{"compound": "Ca2PtZn6", "space_group": "P-3m1", "method": "r²SCAN", "400–700 nm absorption cross section per volume of a sphere in water in the small-particle limit [μm²/μm³]": 19, "700–1350 nm absorption cross section per volume of a sphere in water in the small-particle limit [μm²/μm³]": 3.6}
{"compound": "TaMn3Rh4", "space_group": "P4/mmm", "method": "r²SCAN", "cell volume per atom [Å³ per atom]": 14.6}
{"compound": "Ag3VS4", "space_group": "P-43m, #215", "method": "r2SCAN+rVV10", "energy above the ground-state hull [meV atom⁻¹]": 58, "cohesive energy Ec [eV/atom]": 3.76, "mass per unit volume [g cm⁻³]": 4.02}
{"compound": "YPdSi", "space_group": "Imm2", "method": "r²SCAN", "occupation n_4d per Y atom": 2.1, "normalized first moment of the occupied Y 4d projected density of states about EF [eV]": -2.67, "occupation n_4d per Pd atom": 9.2, "normalized first moment of the occupied Pd 4d projected density of states about EF [eV]": -3.71, "occupation n_3p per Si atom": 3.1, "normalized first moment of the occupied Si 3p projected density of states about EF [eV]": -2.88}
{"compound": "Y5IrS4", "space_group": "I4/mmm, #139", "method": "r²SCAN", "total DOS at the Fermi energy calculated with SOC [per eV per atom]": 0.46, "E_coh with spin-orbit coupling [eV/atom]": 5.80}
{"compound": "Pd2Ag2Zn", "space_group": "I4/mmm, #139", "method": "r²SCAN", "shear modulus μ [GPa]": 44.3, "Young's modulus [GPa]": 120, "ν": 0.35, "mass per unit volume [g cm⁻³]": 10.6, "K [GPa]": 134, "universal anisotropy": 1.4}
{"compound": "CaY2Sn9", "space_group": "P4/mmm", "method": "r²SCAN", "avg. Bader charge (Ca) [e]": 1.33, "avg. Bader charge (Y) [e]": 1.57, "avg. Bader charge (Sn) [e]": -0.50}
{"compound": "NiCr2PaO8", "space_group": "I-4m2, #119", "method": "r2SCAN+U", "Ni-site μ_spin magnitude (incl. SOC) [Bohr magnetons]": 1.75, "net spin moment with SOC [μB per formula unit]": 1.00}